Simulation summary

According to r²SCAN with semicore states, an O atom (bonded to 3 In and 1 Ga at 1.90 to 2.32 Å) in amorphous In-Ga oxide (In:Ga = 3:1) (defect-free, quenched sample 3) (remark: such values missed their lab check; a learned potential made the glass) has a C_Q(¹⁷O) of -2.16 MHz.